1. 4H-SiC covered by a-ScO1.29N0.14: dielectric-dependent PBE0 (remark: a learned potential made the glass) calculated E_g of the dielectric 5.05 eV
2. P63/m Nb3Se4(10-10) on P-62m Pd2Si(10-10): r2SCAN+rVV10 shortest distance across the interface 2.56 Å, V_CPD -1.06 eV
3. R-3c Al2O3(01-12) on Pna21 CdP2(010), fit 2: r2SCAN+rVV10 with HSE06 band edges valence band offset (film relative to the substrate) -3.79 eV, conduction band offset (film relative to the substrate) 2.28 eV
4. hexagonal Ti(0001) on corundum-type Mg4Nb2O9(0001): r2SCAN+rVV10 shortest distance across the interface 1.97 Å, dipole potential step across the interface 3.02 eV